Computed values

PbBaBO3Br in P3, no. 143 / DFT-PBEsol (remark: doubtful: the cell and its end members may not have kept one structure) / ΔH_mix relative to Pb2BO3Br (P321) and Ba2BO3Br (P321): -33.91 meV/atom